Simulation summary

rubidium monoxide (Rb2O), (10-10)-cut slab, approximately 14 Å thick, with Cs on the outermost Rb sites; GGA-PBEsol; computed min. direct gap 0.402 eV
ordered InP0.5As0.5 (100) surface (#29), 3.6 Å thick film; HSE; computed min. direct gap 2.642 eV
ordered CdS0.4Se0.6 (#160); HSE; computed min. direct gap 1.524 eV
S2 Se1 Te2 Zn5 (11-20) surface (#160), 4.0 Å thick film; HISS+SOC; computed min. direct gap 3.859 eV
GaN, (110) film, about 8 Å thick, with Sc for the outermost Ga; GGA-PBEsol; computed min. direct gap 0.601 eV
Be1 Ge1 Sb2 (110) surface (#122), 10.3 Å thick film; HISS; computed min. direct gap 1.000 eV
S3 Se1 Sn1 Zr1 (#31), freestanding sheet, 3 ML; HSE06+D3; computed min. direct gap 1.546 eV
O4 Pt1 Sn1 (#12), freestanding sheet, 1-layer-thick film; r2SCAN+D3(BJ); computed min. direct gap 2.527 eV
Sr2AuSb (Fm-3m); HSE; computed min. direct gap 0.960 eV
Br6 Cd1 In1 Tl1, (11-20)-cut slab, approximately 10 Å thick, with I on the outermost Br sites; HSE; computed min. direct gap 3.494 eV
ordered PbS0.8Se0.2 (001) surface (#87), 11.9 Å thick film; GGA-PBEsol; computed min. direct gap 1.129 eV
LiH2N (C2/c), sheet, 1 layer; HISS; computed min. direct gap 4.788 eV; harmonic average of the effective mass of holes over crystal directions 1.119 m_e
Ba2 H2 Se1 (10-11) surface (#164), 17.3 Å thick film; TPSS; computed min. direct gap 2.199 eV
Hg2Zn2S3Se (Cm), (010) surface, 6.0 Å film; HSE; computed min. direct gap 2.632 eV
MgHg3S3Se (R3m), (11-20) surface, 10.4 Å film; HISS+SOC; computed min. direct gap 1.914 eV
ordered Cs0.5K0.5C (010) surface (#62), 11.7 Å thick film; HISS; computed min. direct gap 3.883 eV